Ga-site W with added H close to the a-HfO2/a-InGa3Zn2O8 interface, 1.5 angstroms inside the InGa3Zn2O8 (amorphous) from interface 1
functional: DFT (r2SCAN)
remark: one site in one model; includes a wider rearrangement of the stack; not checked against measurements
binding energy Eb referenced to an isolated H atom, positive for a bound state, with the defect charge unchanged at +3: 2.00 eV
binding energy Eb referenced to an isolated H atom, positive for a bound state, with the defect charge unchanged at +2: 2.77 eV
binding energy Eb referenced to an isolated H atom, positive for a bound state, with the defect charge unchanged at +1: 3.34 eV
binding energy of H relative to a free H atom (positive if bound), Fermi level at the VBM of amorphous InGa3Zn2O8: 5.78 eV
hydrogen binding energy (positive when bound, relative to the free atom) for a midgap Fermi level in amorphous InGa3Zn2O8: 4.93 eV
binding energy of H relative to a free H atom (positive if bound), Fermi level at the CBM of amorphous InGa3Zn2O8: 4.07 eV

In-site W with added H close to the a-Al2O3/a-In3GaZn2O8 interface, 2.5 angstroms inside the In3GaZn2O8 (amorphous) from interface 1
functional: DFT (r2SCAN)
remark: one site in one model; includes a wider rearrangement of the stack; its depth differs with its charge; not checked against measurements
binding energy of H relative to a free H atom (positive if bound), Fermi level at the VBM of amorphous In3GaZn2O8: 5.24 eV
hydrogen binding energy (positive when bound, relative to the free atom) for a midgap Fermi level in amorphous In3GaZn2O8: 4.65 eV
binding energy of H relative to a free H atom (positive if bound), Fermi level at the CBM of amorphous In3GaZn2O8: 4.06 eV

V_O + H near the interface of a-Al2O3 on bixbyite In2O3(001), in the bixbyite In2O3 region, d = 2.4 Å from interface 1
functional: hybrid DFT (HSE06)
remark: one site in one model; the passivant doesn't stay bonded at the defect; its depth differs with its charge; not checked against measurements
Eb(H) (isolated-atom reference, EF = EV of bixbyite In2O3, positive if bound): 5.05 eV
BE w.r.t. free H atom (positive = bound, midgap EF in bixbyite In2O3): 3.75 eV

an N dangling bond (backed by two Si) with added H near the interface of Si3N4 on Si(001), 3.1 Å into the amorphous Si3N4 from interface 1
functional: DFT (r2SCAN)
remark: one site in one model; a lower structure may be missing; not checked against measurements
H binding energy with respect to the isolated atom, Fermi energy at the valence-band edge of Si (positive if binding is favourable): 4.29 eV
H binding energy with respect to the isolated atom, Fermi energy at the centre of the Si band gap (positive if binding is favourable): 3.91 eV
hydrogen binding energy referenced to the free atom for a Fermi level at the silicon conduction band edge (positive when bound): 3.53 eV

regular C-C bond with added H near the interface of SiO2 on the polar faces of 4H-SiC (model 4), interface 1 (SiO2 on the silicon face, (0001), of 4H-SiC), 1.1 Å into the 4H-SiC
functional: HISS
remark: one site in one model; the defect moves or rebonds away from this site; not checked against measurements
binding energy Eb referenced to an isolated H atom, positive for a bound state, with the defect charge unchanged at -1: 3.59 eV
E_bind(H) (isolated-atom reference, exothermic positive, EF = E_CBM of 4H-SiC): 2.59 eV

O-deficient site (V_O) with added H close to the a-HfO2/a-InGaZn4O7 interface, 1.0 angstroms inside the HfO2 (amorphous) from interface 1
functional: HISS
remark: one site in one model; includes a wider rearrangement of the stack; not checked against measurements
binding energy Eb referenced to an isolated H atom, positive for a bound state, with the defect charge unchanged at +1: 4.83 eV

O-deficient site (V_O) with added H close to the a-Al2O3/a-InGa3Zn2O8 interface, 5.2 angstroms inside the Al2O3 (amorphous) from interface 1
functional: HISS
remark: one site in one model; a lower structure may be missing; not checked against measurements
binding energy of H relative to a free H atom (positive if bound), Fermi level at the CBM of amorphous InGa3Zn2O8: 3.55 eV

defect complex of an oxygen vacancy and an added hydrogen atom near the a-SiO2/a-InGaZnO4 heterointerface (model 2), 6.6 angstroms inside the InGaZnO4 (amorphous) from interface 1
functional: hybrid DFT (HSE06)
remark: one site in one model; a nearby site is lower; a lower state of another sort isn't counted; a lower structure may be missing; the passivant doesn't stay bonded at the defect; not checked against measurements
binding energy Eb referenced to an isolated H atom, positive for a bound state, with the defect charge unchanged at +2: 3.14 eV

Ga dangling bond (backed by three As) with added H near the interface of Al2O3 on In0.5Ga0.5As(110), in In0.5Ga0.5As, 0.8 Å from interface 2 (lower (110) face of In0.5Ga0.5As, against Al2O3)
functional: DFT (r2SCAN)
remark: one site in one model; a lower structure may be missing; not checked against measurements
binding energy Eb referenced to an isolated H atom, positive for a bound state, with the defect charge unchanged at 0: 3.09 eV
binding energy relative to an isolated H atom (positive if bound) with the Fermi level at the valence band maximum of In0.5Ga0.5As: 2.18 eV
E_bind(H) (isolated-atom reference, exothermic positive, EF at midgap of In0.5Ga0.5As): 2.27 eV
energy cost of removing the bound H as a free atom with EF at the conduction band edge of In0.5Ga0.5As: 2.37 eV

O-deficient site (V_O) with added H close to the a-HfO2/a-In3GaZn2O8 interface, 2.0 angstroms inside the HfO2 (amorphous) from interface 1
functional: hybrid DFT (HSE06)
remark: one site in one model; a lower structure may be missing; the passivant doesn't stay bonded at the defect; its depth differs with its charge; not checked against measurements
binding energy of H relative to a free H atom (positive if bound), Fermi level at the VBM of amorphous In3GaZn2O8: 4.85 eV
hydrogen binding energy (positive when bound, relative to the free atom) for a midgap Fermi level in amorphous In3GaZn2O8: 3.71 eV
binding energy of H relative to a free H atom (positive if bound), Fermi level at the CBM of amorphous In3GaZn2O8: 2.58 eV

O-deficient site (V_O) with added H close to the a-HfO2/a-In2O3 interface, 1.3 angstroms inside the In2O3 (amorphous) from interface 1
functional: DFT (r2SCAN)
remark: one site in one model; a nearby site is lower; a lower state of another sort isn't counted; a lower structure may be missing; the passivant doesn't stay bonded at the defect; its depth differs with its charge; not checked against measurements
binding energy of H relative to a free H atom (positive if bound), Fermi level at the VBM of amorphous In2O3: 4.61 eV
hydrogen binding energy (positive when bound, relative to the free atom) for a midgap Fermi level in amorphous In2O3: 4.05 eV
binding energy of H relative to a free H atom (positive if bound), Fermi level at the CBM of amorphous In2O3: 3.49 eV

N dangling bond (backed by three Ga) with added H near the interface of Al2O3 on Al0.25Ga0.75N(0001), 1.2 Å deep in Al0.25Ga0.75N, interface 2, N-face (000-1) Al0.25Ga0.75N/Al2O3
functional: DFT (r2SCAN)
remark: one site in one model; a lower structure may be missing; not checked against measurements
binding energy Eb referenced to an isolated H atom, positive for a bound state, with the defect charge unchanged at 0: 4.77 eV
binding energy relative to an isolated H atom (positive if bound) with the Fermi level at the valence band maximum of Al0.25Ga0.75N: 4.77 eV
E_bind(H) (isolated-atom reference, exothermic positive, EF at midgap of Al0.25Ga0.75N): 4.31 eV
energy cost of removing the bound H as a free atom with EF at the conduction band edge of Al0.25Ga0.75N: 2.87 eV

a Ge dangling bond (backed by three Ge) with added H near the interface of nitrided GeO2 on Ge(001), 0.9 Å into the Ge from interface 2
functional: hybrid DFT (HSE06)
remark: one site in one model; a lower structure may be missing; not checked against measurements
binding energy Eb referenced to an isolated H atom, positive for a bound state, with the defect charge unchanged at 0: 2.88 eV
H binding energy with respect to the isolated atom, Fermi energy at the valence-band edge of Ge (positive if binding is favourable): 2.88 eV
H binding energy with respect to the isolated atom, Fermi energy at the centre of the Ge band gap (positive if binding is favourable): 2.61 eV
hydrogen binding energy referenced to the free atom for a Fermi level at the germanium conduction band edge (positive when bound): 2.28 eV

Ga-site Ti with added H close to the a-Al2O3/a-InGaZnO4 interface, 2.2 angstroms inside the InGaZnO4 (amorphous) from interface 1
functional: hybrid DFT (HSE06)
remark: one site in one model; not checked against measurements
binding energy of H relative to a free H atom (positive if bound), Fermi level at the VBM of amorphous InGaZnO4: 5.49 eV
hydrogen binding energy (positive when bound, relative to the free atom) for a midgap Fermi level in amorphous InGaZnO4: 4.18 eV
binding energy of H relative to a free H atom (positive if bound), Fermi level at the CBM of amorphous InGaZnO4: 2.87 eV

Ge on Zn's site with added H near the interface of amorphous Al2O3 on amorphous InGaZn4O7, 2.3 Å into the amorphous InGaZn4O7 from interface 1
functional: HISS
remark: one site in one model; its depth differs with its charge; not checked against measurements
binding energy of H relative to a free H atom (positive if bound), Fermi level at the VBM of amorphous InGaZn4O7: 4.70 eV
hydrogen binding energy (positive when bound, relative to the free atom) for a midgap Fermi level in amorphous InGaZn4O7: 3.00 eV

a Ge dangling bond (backed by two Ge and one O) with added H near the interface of Al2O3 on Ge(001), 0.2 Å into the Ge from interface 2, the lower (001) face of Ge against Al2O3
functional: DFT (r2SCAN)
remark: one site in one model; a lower structure may be missing; not checked against measurements
binding energy Eb referenced to an isolated H atom, positive for a bound state, with the defect charge unchanged at 0: 2.91 eV
H binding energy with respect to the isolated atom, Fermi energy at the valence-band edge of Ge (positive if binding is favourable): 2.85 eV
H binding energy with respect to the isolated atom, Fermi energy at the centre of the Ge band gap (positive if binding is favourable): 2.72 eV
hydrogen binding energy referenced to the free atom for a Fermi level at the germanium conduction band edge (positive when bound): 2.58 eV